Simulation summary

r2SCAN meta-GGA predicts that Al4AuCu3Ca2 (space group P-4m2, no. 115) has a DOS at the Fermi level (SOC included) of 0.44 per eV per atom.
r²SCAN shifted to the HSE06 gap gives PtPdNaO4 (space group Imma, no. 74) a theoretical energy difference ΔE (absorption onset minus band gap) of 0.24 eV, a direct optical absorption onset E_onset at 10 μm⁻¹ of 2.33 eV, an α at 589 nm (direct transitions only) of 0.00 per μm and an ideal solar cell efficiency for a 0.5 μm thick absorber with direct absorption only of 14.8 %.